Computed values

With r²SCAN, we obtain for ScTc₄Ge₂ in P4₂/mnm, No. 136 a magnetic moment of 0.0 μB/atom.
With r²SCAN, we obtain for Mg₂In₄SeS₇ in Cm, No. 8 a magnetic moment of 0.0 μB/atom.
With r²SCAN, we obtain for CaAl₂O₄ in Cmcm, No. 63 a magnetic moment of 0.0 μB/atom.
Calculations on VIn15P16 in I-43m with r²SCAN+rVV10 (remark: the magnetic order is undecided) yield a magnetic moment of 0.1 μB/atom.